DFT results

We ran LDA on an ordered Mg0.4Cd0.6Se0.4Te0.6(100) slab (No. 44) (8.9 Å slab) (remark: doubtful: it includes the strain energy of another functional's geometry) and found that its surface formation energy is 0.43 J/m2.
We ran vdW-DF3-opt1 on a Mo2P4TaW(11-20) slab (No. 156) (6.4 Å slab) (remark: doubtful: it includes the strain energy of another functional's geometry) and found that its surface formation energy is 2.69 J/m2.
When a Cr3O8Zn2(100) slab (No. 12) (14.2 Å slab) is calculated with HSE06 (remark: doubtful: it includes the strain energy of another functional's geometry), the surface formation energy is 0.37 J/m2.
When a ScTe3Y(010) slab (No. 11) (4.2 Å slab) is calculated with PBEsol, the surface formation energy is 0.46 J/m2.
When an AuNb8(110) slab (No. 139) (13.7 Å slab) is calculated with PBEsol, the surface formation energy is 2.75 J/m2.
When the (001) surface of MgLaSn (I4/mmm) (8.2 Å film) is calculated with HSE06 (remark: doubtful: it includes the strain energy of another functional's geometry), the surface formation energy is 0.59 J/m2.
We ran PBEsol on a KLiS(100) slab (No. 129) (8.5 Å slab) and found that its surface formation energy is 0.46 J/m2.
When a rubidium hydrosulfide(11-20) slab (No. 160) (7.7 Å slab) is calculated with PET-OMat-S (machine-learned potential), the surface formation energy is 0.16 J/m2.